Computed values

Ga7AlAs8 (F-43m), F on As's site, an ordered alloy, on the 16e site with 1 Al + 3 Ga neighbours at a mean 2.45 Å
functional: DD-RSH-CAM
remark: spin-orbit coupling matters here, and is left out
transition level (0/2+) above E_v: 0.59 eV
transition level (0/2+) below E_c: 1.12 eV

α-quartz silicon dioxide (P3221), interstitial B, μ_tot(q = +3) = 0 μB, μ_tot(q = +2) = 1 μB
functional: HISS
remark: one charge is never the lowest (negative U); an unsure charge correction; this method missed its lab check
triple donor level (2+/3+) above E_v: 4.25 eV
triple donor level (2+/3+) below E_c: 4.73 eV

amorphous Hf2Si2O5N2 with one added Co atom, averaged over cells with only the lowest-energy site of each counted
functional: DD-PBE0 on r2SCAN geometries
remark: not checked against measurements; a learned potential made the glass; charge or spin leaves the guest in some cells; this method may prefer other sites
triple donor level (2+/3+) above E_v: 0.70 eV

rhombohedral perovskite lanthanum aluminum oxide, interstitial Ta
functional: DD-RSH-CAM
remark: a lower state may be missing; spin-orbit coupling matters here, and is left out; less sure for a partly filled d or f shell; r2SCAN misplaces the host's 4f levels; the host's gap may be too wide; this method missed its lab check
double donor level (+/2+) above E_v: 4.66 eV
double donor level (+/2+) below E_c: 1.75 eV

zinc-blende InSb (F-43m), interstitial Ni
functional: DD-RSH-CAM
remark: an unsure finite-size correction; a lower state may be missing; spin-orbit coupling matters here, and is left out; less sure for a partly filled d or f shell; a charge may not be stable; this method missed its lab check
double donor level (+/2+) above E_v: 0.12 eV
double donor level (+/2+) below E_c: 0.31 eV

Mg3CdTe4 (P-43m), Te-site B, alloy with ordered site occupancies
functional: DD-RSH-CAM
remark: spin-orbit coupling matters here, and is left out
triple donor level (2+/3+) above E_v: 0.89 eV
triple donor level (2+/3+) below E_c: 2.46 eV
transition level (0/2+) above E_v: 1.10 eV
transition level (0/2+) below E_c: 2.25 eV
acceptor level (-/0) above E_v: 1.74 eV
acceptor level (-/0) below E_c: 1.62 eV

an extra W atom in amorphous HfO2, mean over cells' lowest sites
functional: HSE06 on r2SCAN geometries
remark: not checked against measurements; a learned potential made the glass; an electronic state is unsure
transition level (4+/5+) above E_v: 3.08 eV
transition level (2+/4+) above E_v: 3.53 eV

C (Fd-3m), Y on C's site, net spin 1 μB at charge 0 and 0 μB at charge -1
functional: r2SCAN meta-GGA
remark: this method missed its lab check
acceptor level (-/0) above E_v: 1.91 eV
acceptor level (-/0) below E_c: 2.44 eV

4H-carborundum, C-site B neighboring Si-site Mg, C(k) and Si(k) sites, spin moment 2 μB in the +1 charge state and 1 μB in the 0 charge state, with the 0 state in a metastable geometry
functional: r2SCAN meta-GGA
remark: one charge is never the lowest (negative U); this method missed its lab check
donor level (0/+) above E_v: 1.99 eV
donor level (0/+) below E_c: 0.62 eV

hafnon (hafnium orthosilicate), Si-on-Hf antisite defect neighboring interstitial H, ground-state configuration in each charge state
functional: r2SCAN meta-GGA
remark: not checked against measurements
transition level (-/+) above E_v: 3.09 eV
dε(+1/-1)/dP, referenced to the VBM: 45 meV/GPa
pressure coefficient of the energy separation from the (+1/-1) level up to the CBM: -20 meV/GPa

Al8SbAs7 (F-43m), interstitial O, alloy with ordered site occupancies
functional: HSE06 hybrid DFT
remark: a lower state may be missing; may be too deep; a charge may not be stable; a less sure level; this method missed its lab check
donor level (0/+) above E_v: 0.18 eV
donor level (0/+) below E_c: 1.48 eV

monoclinic hafnium dioxide (P21/c), Hf-site In neighboring Hf-site In, ground-state configuration in each charge state
functional: HSE06 hybrid DFT
remark: the pair may not be bound; its two charges lie on unlike sites or axes; not checked against measurements
transition level (2-/0) above E_v: 1.30 eV
dε(0/-2)/dP, referenced to the VBM: 6 meV/GPa
pressure coefficient of the energy separation from the (0/-2) level up to the CBM: -5 meV/GPa

β-gallia (C2/m), Ga-site Bi, Ga site in a shell of 6 O, mean radius 2.00 Å, charge states +2 and +1 with net moments of 0 μB and 1 μB respectively
functional: DD-r2SCAN
double donor level (+/2+) above E_v: 2.72 eV
double donor level (+/2+) below E_c: 2.82 eV

2H-molybdenum(IV) selenide, Mo-site Ag
functional: r2SCAN+rVV10 with HSE06 band edges
remark: less sure for a partly filled d or f shell
acceptor level (-/0) above E_v: 0.69 eV
acceptor level (-/0) below E_c: 0.70 eV

sinoite (disilicon dinitride oxide), Si-site Sc, ground-state configuration in each charge state
functional: r2SCAN meta-GGA
remark: one charge would lose its carrier to a band; not checked against measurements
donor level (0/+) above E_v: -0.23 eV
dε(+1/0)/dP, referenced to the VBM: 10 meV/GPa
pressure coefficient of the energy separation from the (+1/0) level up to the CBM: 57 meV/GPa

N adatom defect in free-standing monolayer WSi2N4
functional: HSE06 hybrid DFT
remark: such values missed their lab check
donor level (0/+) above E_v: -0.16 eV
donor level (0/+) below E_c: 2.80 eV
(+1/0) charge transition level relative to the vacuum level: -5.64 eV
acceptor level (-/0) above E_v: 0.99 eV
acceptor level (-/0) below E_c: 1.64 eV
(0/-1) charge transition level relative to the vacuum level: -4.49 eV

amorphous GeO2 with one added La atom, averaged over cells with only the lowest-energy site of each counted
functional: r2SCAN+rVV10 on r2SCAN geometries
remark: not checked against measurements; a learned potential made the glass; charge or spin leaves the guest in some cells
donor level (0/+) above E_v: 3.71 eV

Al7BN8 (Cm), B-site Ni, alloy with ordered site occupancies
functional: HSE06 hybrid DFT
remark: less sure for a partly filled d or f shell; the host's gap may be too narrow; this method missed its lab check
acceptor level (-/0) above E_v: 1.61 eV
acceptor level (-/0) below E_c: 3.44 eV
double acceptor level (2-/-) above E_v: 4.16 eV
double acceptor level (2-/-) below E_c: 0.88 eV

corundum (aluminium oxide), O-site F neighboring Al-site Zn, ground-state configuration in each charge state
functional: HSE06 hybrid DFT
remark: not checked against measurements
donor level (0/+) above E_v: 0.56 eV
dε(+1/0)/dP, referenced to the VBM: -7 meV/GPa
pressure coefficient of the energy separation from the (+1/0) level up to the CBM: 58 meV/GPa

Ge4SeS3 (P-1), interstitial Ru, alloy with ordered site occupancies
functional: DD-RSH-CAM
remark: a lower state may be missing; less sure for a partly filled d or f shell; a charge may not be stable; this method missed its lab check
double acceptor level (2-/-) above E_v: 1.04 eV
double acceptor level (2-/-) below E_c: 0.53 eV

wurtzite GaN (P63mc), Fe on Ga's site next to a vacancy of N, net spin 4 μB at charge 0 and 3 μB at charge -1
functional: HISS
remark: this method missed its lab check
acceptor level (-/0) above E_v: 3.33 eV
acceptor level (-/0) below E_c: 0.73 eV

beta-trisilicon tetranitride, Si-site C neighboring Si-site Ti, total magnetic moment 1 μB for q = +1 and 0 μB for q = 0, metastable configuration at q = +1
functional: HSE06 hybrid DFT
donor level (0/+) above E_v: 0.09 eV
donor level (0/+) below E_c: 5.67 eV

hexagonal lanthanum(III) oxide (P-3m1), O-site C, total magnetic moment 1 μB for q = +1 and 2 μB for q = 0, metastable configuration at q = 0
functional: HSE06 hybrid DFT
remark: one charge is never the lowest (negative U)
donor level (0/+) above E_v: 4.42 eV
donor level (0/+) below E_c: 0.82 eV

Pb2ZrTiO6 (R3m), Li on Zr's site
functional: DD-RSH-CAM
transition level (3-/0) above E_v: 1.12 eV
transition level (3-/0) below E_c: 3.29 eV

luzonite-type Ga3AlAs4, Ga-site Ge, alloy with ordered site occupancies
functional: HSE06 hybrid DFT
remark: a less sure level; this method missed its lab check
donor level (0/+) above E_v: 1.65 eV
donor level (0/+) below E_c: 0.02 eV

silicon carbodiimide nitride (Aea2), interstitial Mo
functional: r2SCAN with HSE06 band edges
remark: a lower state may be missing; less sure for a partly filled d or f shell; an unsure finite-size correction; the host's gap may be too narrow
triple donor level (2+/3+) above E_v: 0.82 eV
triple donor level (2+/3+) below E_c: 4.95 eV
double donor level (+/2+) above E_v: 1.28 eV
double donor level (+/2+) below E_c: 4.49 eV

hafnium zirconate (P-1), Zr-site K, alloy with ordered site occupancies
functional: r2SCAN with HSE06 band edges + a polaron self-interaction correction
remark: a charge may not be stable; the host's gap may be too narrow; the carriers probably lie mostly on the host's atoms
triple acceptor level (3-/2-) above E_v: 1.82 eV
triple acceptor level (3-/2-) below E_c: 3.56 eV

ordered inverse spinel dizinc stannate (P4122), interstitial As
functional: r2SCAN with HSE06 band edges + a hydrogenic model with r2SCAN's band mass
remark: a lower state may be missing; the host's gap may be too narrow
donor level (0/+) above E_v: 3.24 eV
donor level (0/+) below E_c: 0.03 eV

amorphous TiSi2O6 with one added Ru atom, averaged over cells with only the lowest-energy site of each counted
functional: DD-PBE0 on r2SCAN geometries
remark: not checked against measurements; a learned potential made the glass
triple donor level (2+/3+) above E_v: 2.70 eV
acceptor level (-/0) above E_v: 5.82 eV

wurtzite aluminium nitride (P63mc), Al-site Be neighboring a N vacancy, μ_tot(q = 0) = 0 μB, μ_tot(q = -1) = 1 μB
functional: HISS
remark: this method missed its lab check
acceptor level (-/0) above E_v: 5.69 eV
acceptor level (-/0) below E_c: 0.93 eV

Aurivillius-phase SBT (Cmc21), Sr-site Er
functional: r2SCAN with HSE06 band edges + a hydrogenic model with r2SCAN's band mass
remark: the host's gap is unsure; this method missed its lab check; 4f levels left out
donor level (0/+) above E_v: 3.77 eV
donor level (0/+) below E_c: 0.00 eV

zinc telluride (F-43m), Zn-site Rh
functional: r2SCAN+rVV10 with HSE06 band edges
remark: spin-orbit coupling matters here, and is left out; less sure for a partly filled d or f shell; a charge may not be stable
double acceptor level (2-/-) above E_v: 2.24 eV
double acceptor level (2-/-) below E_c: 0.09 eV